Nb5Ge3 in I4/mcm by r²SCAN (remark: metallic, and in good metals electrons carry most of the heat) → electronic thermal conductivity LσT at 300 K (Wiedemann–Franz) 21 W/m-K, Pugh's ductility index (B/G) 1.85, longitudinal sound velocity 6.20 km/s, transverse elastic wave velocity vt 3.47 km/s, mean sound speed 3.87 km/s, ΘD 451 K, minimum phonon thermal conductivity 1.1 W/m-K
Ba3AcSb3 in Cc by r2SCAN+rVV10 → VBM-referenced center of mass of the occupied Sb 5s partial DOS -8.03 eV, n(Sb 5p) per atom summed over filled states 4.6, VBM-referenced center of mass of the occupied Sb 5p partial DOS -1.23 eV
Zr2Mn3Ru in Cmcm by r²SCAN → calculated energy band gap 0.0 eV
Sn4TaTi in I4/mcm by r²SCAN → lightness (L*) 75, a* value 1, yellowness (b*) 0.00, chroma in the CIE L*a*b* colour space 1
Fr2Hf(BO3)2 in R-3m by r²SCAN → hole eff. mass (ab plane) 1.3 m_0
Ga6NbSc5 in C2/m by r²SCAN → 3d-projected local density of states at the Fermi level per eV per scandium atom 0.74, 4d-projected local density of states at the Fermi level per eV per niobium atom 1.26, 4s-projected local density of states at the Fermi level per eV per gallium atom 0.031, 4p-projected local density of states at the Fermi level per eV per gallium atom 0.22
AlTiLaGe2 in I-4m2 by r²SCAN → volume per atom 20 Å3/atom
In2Mg3Ca in C2/m by r²SCAN → DOS at EF 0.34 per eV per atom
C16H10Cu3N7S3 in P1 by r2SCAN+rVV10 → shear modulus G 7.4 GPa, tensile modulus 19.2 GPa, Poisson coefficient 0.31, calculated density 2.08 g/cm³, bulk modulus under hydrostatic loading 14.2 GPa, universal anisotropic index 1.8
Cs2PoBr2Cl4 in I4/mmm by r2SCAN+rVV10 → mean Cs Bader volume 37.8 Å3, mean Po Bader volume 18.9 Å3, mean Br Bader volume 37.5 Å3, mean Cl Bader volume 32.9 Å3
Zr5Si4 in P41212 by r²SCAN → mean Zr Bader volume 15.3 Å3, mean Si Bader volume 22.5 Å3
Li4AgGaAl2 in P-4m2 by r²SCAN → calculated energy band gap 0.0 eV
ZrMn2Ba3O9 in P63/mmc by r2SCAN+U → hydrostatic pressure coefficient of the energy gap 29.9 meV/GPa, calculated bandgap volume deformation potential αV -4.32 eV, calculated derivative of the smallest direct gap with respect to ln V -4.32 eV, logarithmic derivative of the magnetic moment with respect to volume 0.43, bulk modulus under hydrostatic loading 144 GPa
Ca3Cu4Ga4 in I-43m by r²SCAN → spectral reflectance R(λ) at 450 nm 56 %, spectral reflectance R(λ) at 550 nm 60 %, spectral reflectance R(λ) at 633 nm 59 %, spectral reflectance R(λ) at 650 nm 60 %
AlZnZr4C2 in P-6m2 by r²SCAN → spectral reflectance R(λ) at 450 nm 42 %, spectral reflectance R(λ) at 550 nm 36 %, spectral reflectance R(λ) at 633 nm 41 %, spectral reflectance R(λ) at 650 nm 43 %
Ba6P2N in P21/c by r2SCAN+rVV10 → shear modulus G 14.4 GPa, tensile modulus 36.5 GPa, Poisson coefficient 0.26, calculated density 4.70 g/cm³, bulk modulus under hydrostatic loading 25.1 GPa, universal anisotropic index 0.74